DFT results

| Crystal | Space group | Case | Method | Result | expt. |
|---|---|---|---|---|---|
| cesium hydride (CsH) | Pm3̄m, #221 | biaxially strained by +3% in the (111) plane | PBEsol | calculated smallest direct gap 2.417 eV | CsH (Fm-3m): band gap = 4.4 eV (at zero pressure) |
| ZnTe | P6422 | -2.4% biaxial strain in the (11-20) plane | GW (G0W0 from r²SCAN) | calculated smallest direct gap 1.364 eV | unstrained ZnTe (F-43m): band gap = 2.3 eV (bulk) |
| K₂CuAuCl₆ | I4/mmm, #139 | biaxially strained by +1.5% in the (001) plane | HSE06 | calculated smallest direct gap 1.337 eV; total energy per atom referenced to zero strain 0.489 meV atom⁻¹; average in-plane stress (tensile positive) 0.470 GPa | - |
| C₂ClNO | P1̄, #2 | - | r²SCAN+D3(BJ) | calculated smallest direct gap 3.627 eV | - |